* GeSiO4 (Cmmm), +0.8% biaxial strain in the (010) plane: vdW-DF2 energy relative to the unstrained cell 2.175 meV/atom, mean in-plane stress, positive in tension 5.017 GPa
* Cd$_2$MgSe$_6$Zn$_3$ (Cm, monoclinic): DFT-r2SCAN mean electron mass 0.13 electron masses
* Cd2Si2PSb3 (C2): DFT-HSE06 lowest optical phonon at the zone centre (negative if imaginary) 44.49 cm⁻¹
* PtSTe$_3$V (P3m1, trigonal): HSE06+D3(BJ) net moment 0.31 μB per atom
* Hf2S (P63/mmc), -2.4% biaxial strain in the (10-10) plane: DFT-HSE06 density of states within about 0.2 eV of the Fermi level 0.278 states/eV per atom, energy relative to the unstrained cell 20.21 meV/atom, mean in-plane stress, positive in tension -6.808 GPa
* CoNiZr$_4$ (I422, tetragonal): DFT-HSE06 volume 18.2 Å³ per atom
* Mg$_4$O$_3$Te$_5$ (R3, rhombohedral): rMS-RPBEl volume 20.7 Å³ per atom
* MgS$_6$Sr$_5$ (C2/m, monoclinic), +2.4% uniaxial strain along [010]: DFT-r2SCAN lowest optical phonon at the zone centre (negative if imaginary) 67.26 cm⁻¹
* Cd2OSe (P3m1), at 1 GPa: PET-MAD-S 1.6 (machine-learned potential) (remark: without LO-TO splitting) top optical phonon 425 cm⁻¹
* F$_6$RhSr (R-3, rhombohedral): DFT-r2SCAN (remark: doubtful: two programs disagree under PBEsol) volume 15.5 Å³ per atom
* C$_3$GeSi$_4$ (P-43m, cubic), at 16 GPa: DFT-PBEsol density of states within about 0.2 eV of the Fermi level 0.160 states/eV per atom
* V6RhNi (Pm-3): HSE12 volume 12.7 Å³ per atom
* Co4CuAgAl2 (Cmmm): PET-OMat-S (machine-learned potential) (remark: without LO-TO splitting) top optical phonon 329 cm⁻¹
* SSe$_3$SnTa (P3m1, trigonal): rVV10 energy of formation -0.43 eV per atom
* LaPd2Al3 (P6/mmm): DFT-PBEsol density of states within about 0.2 eV of the Fermi level 0.476 states/eV per atom, shear modulus (Hill average) 57.81 GPa, Young's modulus (Hill average) 148.6 GPa, elastic constant C11 180.5 GPa, elastic constant C12 68.29 GPa, elastic constant C13 82.97 GPa
* BrCl$_2$Li$_3$ (Imm2, orthorhombic): DFT-r2SCAN static permittivity 4.5